Simulation summary

formula; space group; method; E_form [eV/atom]
MoReS4; P-6m2; DFT (LDA); -0.8
La2TiCoS6; Fm-3m; DFT-PBEsol; -1.4